Simulation summary

Calculations on monoclinic Ba3Sr2CaPd3Ag3 (C2) with PBEsol yield a cell volume per atom of 29.1 Å^3/atom.
With PET-OMat-S (machine-learned potential), we obtain for CrMnAl2 (P4/mmm) a C44 of 117.7 GPa, a Poisson's ratio νH in the Hill approximation of 0.214, a speed of sound (longitudinal, polycrystalline) of 6.666 km s⁻¹, a S-wave velocity of the polycrystalline material of 4.022 km s⁻¹ and a θD from elastic constants of 555.6 K.
Calculations on triclinic Ag4TeSe2 (P1) (-1% uniaxial strain along [100]) with PBEsol yield a cell volume per atom of 22.2 Å^3/atom.
Calculations on orthorhombic intermetallic PtCoNi2Al4 (Amm2) with TM yield a density of states N(E) averaged over approximately EF ± 0.2 eV of 0.464 states/eV per atom, a spin polarization ratio near the Fermi energy of -17.65 % and a largest on-site spin moment of 0.837 Bohr magnetons.
Calculations on orthorhombic nickel zinc oxide NiZn2O4 (Imma) (-1.5% biaxial strain in the (010) plane) with r2SCAN yield a cell volume per atom of 10.0 Å^3/atom.
With HSE06, we obtain for HfSn3S4Se4 (Pm) a theoretical smallest valence-to-conduction band gap at the same k-point of 1.179 eV.
Calculations on rhombohedral ZnAl4As4S (R3m) with r2SCAN0 yield a theoretical smallest valence-to-conduction band gap at the same k-point of 3.242 eV.
With r2SCAN, we obtain for monoclinic HfZr2PdNi3Sb4 (Pm) (+0.8% biaxial strain in the (001) plane) a length of lattice vector a of 6.853 Å, a cell length b of 4.228 Å, a lattice constant c of 7.417 Å, a density of 8.744 g/cm3, a mean distance to the closest neighbouring atom of 2.596 Å and a min. Hf–1NN distance of 2.689 Å.